B1 MgO, Al–H complex (Al_Mg–H_i), charge +1, spin 1/2, about Cs symmetry, nucleus: Mg with 1 H at 1.87 Å and 6 O at 2.07 to 2.20 Å, 1.87 Å from the atom with the most spin, mean of 2 alike | hybrid DFT (HSE06) (remark: this charge is never the stable one) | CQ(²⁵Mg): -1.72 MHz | η_EFG: 0.87 | integrated spin magnetization in the atom's Voronoi volume: -0.001 electrons | spin-up minus spin-down s occupation in the atom's PAW sphere: -0.001 electrons | Nd↑ − Nd↓ in the atom's PAW sphere: 0.002 electrons